- surface reaction MoCl* + H* → Mo* + HCl* on the Si-terminated tetragonal MoSi2(112) surface: harmonic transition-state theory on r²SCAN+rVV10//rev-vdW-DF2 (remark: the same calculation in rev-vdW-DF2 missed its lab check on barriers; no saddle was found on the path) lg(k_f/s⁻¹) at 200 °C, site-normalised, unit coverages -13.3, lg(k_f/s⁻¹) at 300 °C, site-normalised, unit coverages -8.4, lg(k_f/s⁻¹) at 400 °C, site-normalised, unit coverages -5.0, log₁₀(k_−1/s⁻¹), reverse step, per site with θ = 1 for each reacting adsorbate, T = 300 °C 13.0
- amorphous InGaZnO4, In atom (with a share of the trapped electrons; neighbours O at 2.09, 2.19, 2.24, 2.42 and 2.45 Å; nearest metal Zn at 2.76 Å; 4.7 Å from the defect) at interstitial H (charge -1; as a hydroxyl; nearest metals Zn at 2.4 Å, Ga at 2.5 Å, Ga at 2.7 Å, Zn at 2.9 Å and Zn at 2.9 Å): LAK on r²SCAN geometries (remark: such values missed their lab check, which had only other elements; a learned potential made the glass; it may ionize in a larger cell; metals trap two of the electrons, and in HSE06 such forms are almost never as stable as charge +1; the sign means little, as η is near 1) ¹¹⁵In quadrupole coupling C_Q (eQV_zz/h) -126 MHz, quadrupolar asymmetry parameter η_Q 0.91
- bare monoclinic HfO2(-111), C atom (in C9H17HfN2; bonded to H, 2 C and Hf; one of 5 alike) of the adsorbed product of the step HfCp(NMe2)3 → Hf(C5H5)(NMe2)2* + NMe2*, coverage 0.76 per nm²: HSE06 ΔSCF on r²SCAN+rVV10 geometries (remark: its lab check passed, but had no case like this; the product may have lower forms) C 1s XPS peak position on a binding-energy scale zeroed at the adsorbate-free surface's vacuum level and calibrated with one measured line 290.05 eV
- GaAs(110), with one OH on each top Ga and one H on each top As, etch step *Ga + *AsH2 + HCl(g) → *Ga-Cl + AsH3(g) (HCl turning AsH2 into AsH3; once the site has reacted with 1 HCl), 1.35 nm^2 surface supercell: rev-vdW-DF2//r²SCAN+rVV10 (remark: not checked against measurements; a barrierless path may exist; a higher saddle may lie on the way; a lower path may exist; a surface atom is also pulled from its site; the saddle covers only a later part of the step; the saddle covers only part of the step; the surface is metastable, as it has a lower form) reverse barrier from the adsorbed products 0.14 eV
- adsorbate-free Ru(0001), Si atom (in SiH; bonded to H, and to 3 Ru of the surface) of reacted SiH3 (split into SiH (on Ru) and 2 × H (on Ru)), surface concentration Γ = 0.99 nm⁻²: r²SCAN+rVV10 (remark: other products may be lower) internuclear distance of the silicon-hydrogen bond 1.49 Å, shortest adsorbate–surface Si–Ru distance 2.34 Å, d_max(Si–Ru_surf) 2.37 Å, vertical position with respect to the top non-H surface atom prior to adsorption 1.8 Å
- TiAs (space group P63/mmc), crystal structure from r2SCAN: r²SCAN + Boltzmann transport with a constant mean free path (remark: not checked against measurements) transverse orbital magnetoresistance ratio averaged over three axes for field times mean free path of 100 T nm 2.7 %, transverse orbital magnetoresistance ratio averaged over three axes for field times mean free path of 1000 T nm 62 %, longitudinal orbital magnetoresistance Δρ/ρ at Bℓ = 100 T nm, averaged over three axes 1.5 %, longitudinal orbital magnetoresistance Δρ/ρ at Bℓ = 1000 T nm, averaged over three axes 21 %
- YRhGa (space group Pnma), relaxed using the r2SCAN functional, b the shortest axis and c the longest: r2SCAN average carrier speed at the Fermi level 4.45 ×10⁵ m/s
- hydrogenated a-SiC containing 42 atom % H (Si40C44H60 supercell), one NH3 molecule, at the bottleneck of one simulation cell, centered 1.47 Å from the nearest atom of the unperturbed glass, shortest guest–host contact H···H 1.58 Å: r²SCAN on r²SCAN+rVV10 geometries (remark: not checked against measurements; the glass is a bond-switching model; a lower path may be missing) permeation activation energy E_P (maximum along the most favorable pathway through the glass, measured from the free gas) 2.07 eV, bottleneck energy of the easiest diffusion path through the glass, relative to the most stable site 1.84 eV
- a single Co adatom on Cu(100) with a quarter monolayer of I: transition-state theory on RPBE with r²SCAN+rVV10's prefactor (remark: not checked against measurements; the added element's arrangement is assumed) surface-diffusion hop rate per path, lowest-barrier direction, 25 °C 2400 s⁻¹, surface-diffusion hop rate per path, lowest-barrier direction, 100 °C 170000 s⁻¹, surface-diffusion hop rate per path, lowest-barrier direction, 250 °C 2.1e+07 s⁻¹, surface-diffusion hop rate per path, lowest-barrier direction, 400 °C 3.1e+08 s⁻¹
- adsorbate-free Mo(110), C atom (bonded to 3 F and C; C-F 1.33 to 1.38 Å, C-C 1.50 Å) of intact adsorbed hexafluoroacetylacetone (enol), surface concentration Γ = 0.89 nm⁻²: r²SCAN+rVV10 vertical position with respect to the top non-H surface atom prior to adsorption 3.1 Å
- amorphous SiO2 with 4.1 OH/nm², reaction O-H* + Ru(dmbd)(CO)3 → O-Ru(CO)3(dmbd·H)* (Ru(dmbd)(CO)3 = tricarbonyl(2,3-dimethylbutadiene)ruthenium) at a full inhibitor layer of bis(dimethylamino)dimethylsilane (bound by SiMe2(NMe2)2 + H* → SiC4H12N* + C2H7N; 2.1 per nm²), less one molecule per cell,, at a gas pressure of 10 Pa, in a 1.45 nm² simulation cell: transition-state theory on optB88-vdW//r²SCAN+rVV10 (remark: not checked against measurements; one patch of a glass that a learned potential made; the reference layer relaxed to a lower form; the slab has a lower form; with estimated vibrations) decadic logarithm of the rate coefficient in s⁻¹ for reaction out of the adsorbed state at 250 °C -9.2
- monoclinic (P21/c) HfO2 with Ti on 6.25% of the cation sites, clamped to the polar phase's (001) plane at +3% biaxial strain, in its own lowest orientation, one quasi-random Hf30Ti2O64 cell: LDA (remark: not checked against measurements) shortest cell edge in the pseudocubic setting 5.014 Å, middle pseudocubic lattice parameter 5.107 Å, pseudocubic long-axis length 5.325 Å